According to LDA, the Nb-Pt compound NbPt (No. 129) has a calculated band gap of 0.00 eV. As measured, NbPt (phase not stated) has a band gap of 0 eV (a metal, no gap). According to HSE06, In2Al3N5 (R3m) (+2% biaxial strain in the (0001) plane) has a calculated band gap of 2.14 eV. According to r2SCAN+rVV10, lithium thallium bromide (Li₃Tl₂Br₅) (No. 12) ((001) biaxial strain, ε = +1%) has a calculated band gap of 3.55 eV. According to HSE06, Na2SrO2 (P-3m1) has a calculated band gap of 4.27 eV. According to HISS, Cu3Te2 (P-3m1) has a calculated band gap of 0.00 eV. At the PBE0 level, GeSiN₂O (No. 8) ((001) biaxial strain, ε = +1%) shows a calculated band gap of 6.01 eV. According to SCAN+rVV10, silver gold aluminum oxide (AgAuAl₂O₄) (No. 164) (superlattice, 2/2 stacking) has a calculated band gap of 0.53 eV. According to HSE06, the Sc-Au-In compound ScAuIn₅ (No. 123) has a calculated band gap of 0.00 eV.